CrB-type ScSi, pressure: 7.5 GPa
functional: PBEsol
mean density of states in a window of roughly ±0.2 eV centred on EF: 0.497 states/eV per atom
Fermi velocity averaged over the Fermi surface: 4.443 10⁵ m/s

MoPt2-type VPt2 (space group Immm), -1% biaxial strain in the (001) plane
functional: WC
mean density of states in a window of roughly ±0.2 eV centred on EF: 0.671 states/eV per atom
Fermi velocity averaged over the Fermi surface: 4.723 10⁵ m/s

HfRhPdZn (space group I-4m2)
functional: r²SCAN
mean density of states in a window of roughly ±0.2 eV centred on EF: 0.297 states/eV per atom
Fermi velocity averaged over the Fermi surface: 6.826 10⁵ m/s
Drude plasma energy ħω_p averaged over directions: 5.020 eV
ωp (basal plane): 2.880 eV
c-axis Drude plasma frequency: 7.682 eV
orientation-averaged ρλ product: 14.17 10⁻¹⁶ Ω m²

MgRuIrGa (space group F-43m), on the lattice of MgRuIrSn
functional: r2SCAN+SOC
mean density of states in a window of roughly ±0.2 eV centred on EF: 0.902 states/eV per atom
Fermi velocity averaged over the Fermi surface: 4.615 10⁵ m/s

L12 Pt₃Ag (space group Pm3̄m, cubic)
functional: HSE06
remark: doubtful
mean density of states in a window of roughly ±0.2 eV centred on EF: 0.641 states/eV per atom

HfV3Ga2C2 (space group P3m1), on the lattice of HfV3Al2C2
functional: r²SCAN
mean density of states in a window of roughly ±0.2 eV centred on EF: 0.476 states/eV per atom

NbPt4 (space group I4/m)
functional: MS0
mean density of states in a window of roughly ±0.2 eV centred on EF: 1.060 states/eV per atom

delafossite PdCoO2 (space group R-3m), +1.2% shear strain between [11-20] and [0001]
functional: HSE06
mean density of states in a window of roughly ±0.2 eV centred on EF: 0.078 states/eV per atom

Mo₇Ir (space group Pm3̄, cubic), lattice fixed to that of Ta₇Ir
functional: HSE06
remark: doubtful
mean density of states in a window of roughly ±0.2 eV centred on EF: 0.846 states/eV per atom

LuZrTi₂P₂ (space group I4mm, tetragonal), under biaxial strain of +1.5% in the (001) plane
functional: HSE06
mean density of states in a window of roughly ±0.2 eV centred on EF: 0.530 states/eV per atom
strain energy Es: 6.957 meV per atom
mean biaxial stress (tension positive): 4.038 GPa

BaPdAlSi2 (space group I4mm)
functional: WC
mean density of states in a window of roughly ±0.2 eV centred on EF: 0.326 states/eV per atom

MoPt₂ (space group Fd3̄m, cubic)
functional: LDA
remark: doubtful
mean density of states in a window of roughly ±0.2 eV centred on EF: 0.607 states/eV per atom

Ti₄PtAg (space group Cmmm, orthorhombic)
functional: r²SCAN
mean density of states in a window of roughly ±0.2 eV centred on EF: 0.745 states/eV per atom

WRu₃Co₂ (space group P6̄m2, hexagonal)
functional: PBEsol
mean density of states in a window of roughly ±0.2 eV centred on EF: 1.062 states/eV per atom
DOS spin polarization near EF: 0.53 %
arithmetic mean of the Voigt and Reuss shear moduli: 138.4 GPa
isotropic Young's modulus in the Voigt–Reuss–Hill (VRH) scheme: 359.0 GPa
elastic stiffness c11: 479.6 GPa
elastic stiffness c12: 216.9 GPa

Nb5TaSn2 (space group P-4m2)
functional: PBEsol
mean density of states in a window of roughly ±0.2 eV centred on EF: 1.229 states/eV per atom

NiAlGe (space group F4̄3m, cubic), pressure: 4 GPa
functional: r2SCAN+SOC
mean density of states in a window of roughly ±0.2 eV centred on EF: 0.323 states/eV per atom
Fermi velocity averaged over the Fermi surface: 9.266 10⁵ m/s

WAl₃ (space group P4/mmm, tetragonal)
functional: r2SCAN+SOC
remark: doubtful
mean density of states in a window of roughly ±0.2 eV centred on EF: 0.439 states/eV per atom
Fermi velocity averaged over the Fermi surface: 5.698 10⁵ m/s

FeB-type ZrGe
functional: v2-sregTM
mean density of states in a window of roughly ±0.2 eV centred on EF: 0.243 states/eV per atom

V₂Mn₃Al (space group Cmmm, orthorhombic), uniaxial [100] strain of +1.6%, laterally clamped
functional: PBEsol
remark: doubtful
mean density of states in a window of roughly ±0.2 eV centred on EF: 0.622 states/eV per atom
DOS spin polarization near EF: -74.57 %
maximum local spin moment: 1.040 μB
strain energy Es: 3.532 meV per atom
uniaxial stress σ (positive in tension): 5.903 GPa

Ca₂RhPt₃ (space group R3̄m, rhombohedral), under +2.25% shear between [11̄00] and [0001]
functional: WC
mean density of states in a window of roughly ±0.2 eV centred on EF: 0.422 states/eV per atom

VSn₂S₂Se₄ (space group P3m1, trigonal)
functional: PBEsol
mean density of states in a window of roughly ±0.2 eV centred on EF: 0.483 states/eV per atom
DOS spin polarization near EF: 70.73 %
maximum local spin moment: 1.845 μB

Au4ZnGe2 (space group P4/mmm)
functional: HSE03+SOC
mean density of states in a window of roughly ±0.2 eV centred on EF: 0.247 states/eV per atom

La2N (space group P4/mmm)
functional: r²SCAN
mean density of states in a window of roughly ±0.2 eV centred on EF: 0.783 states/eV per atom
Fermi velocity averaged over the Fermi surface: 4.528 10⁵ m/s
Drude plasma energy ħω_p averaged over directions: 4.840 eV
ωp (basal plane): 5.036 eV
c-axis Drude plasma frequency: 4.424 eV
orientation-averaged ρλ product: 11.55 10⁻¹⁶ Ω m²

FeIn (space group P6/mmm, hexagonal)
functional: r²SCAN
mean density of states in a window of roughly ±0.2 eV centred on EF: 0.541 states/eV per atom
DOS spin polarization near EF: -40.36 %
maximum local spin moment: 2.651 μB

Mo₂Ge₃ (space group I4/mmm, tetragonal)
functional: HSE06
mean density of states in a window of roughly ±0.2 eV centred on EF: 0.450 states/eV per atom

CoAlGe (space group P4/nmm, tetragonal), under biaxial strain of +2% in the (110) plane
functional: r2SCAN+rVV10
mean density of states in a window of roughly ±0.2 eV centred on EF: 0.344 states/eV per atom
DOS spin polarization near EF: 21.48 %
maximum local spin moment: 0.664 μB
strain energy Es: 10.09 meV per atom
mean biaxial stress (tension positive): 5.571 GPa

CoSe (space group P63/mmc)
functional: PBEsol
mean density of states in a window of roughly ±0.2 eV centred on EF: 0.885 states/eV per atom
Fermi velocity averaged over the Fermi surface: 3.497 10⁵ m/s
arithmetic mean of the Voigt and Reuss shear moduli: 48.53 GPa
isotropic Young's modulus in the Voigt–Reuss–Hill (VRH) scheme: 131.9 GPa
elastic stiffness c11: 228.5 GPa
elastic stiffness c12: 124.1 GPa

V₃Mo₂ (space group R3̄m, rhombohedral), pressure: 12 GPa
functional: AM05
mean density of states in a window of roughly ±0.2 eV centred on EF: 0.794 states/eV per atom

MnCo₂Ga₃ (space group P4/mmm, tetragonal), under biaxial strain of -3.6% in the (110) plane
functional: LDA
mean density of states in a window of roughly ±0.2 eV centred on EF: 0.467 states/eV per atom
DOS spin polarization near EF: -8.40 %
maximum local spin moment: 2.186 μB

PtAl₆ (space group C2/m, monoclinic)
functional: LDA
mean density of states in a window of roughly ±0.2 eV centred on EF: 0.339 states/eV per atom

TaPd2Ni (space group P4/mmm)
functional: PBEsol
mean density of states in a window of roughly ±0.2 eV centred on EF: 1.625 states/eV per atom
Fermi velocity averaged over the Fermi surface: 1.896 10⁵ m/s
DOS spin polarization near EF: 8.05 %
arithmetic mean of the Voigt and Reuss shear moduli: 36.85 GPa
isotropic Young's modulus in the Voigt–Reuss–Hill (VRH) scheme: 105.0 GPa
elastic stiffness c11: 297.8 GPa

PtCu (space group Pm-3m)
functional: r2SCAN+SOC
mean density of states in a window of roughly ±0.2 eV centred on EF: 1.095 states/eV per atom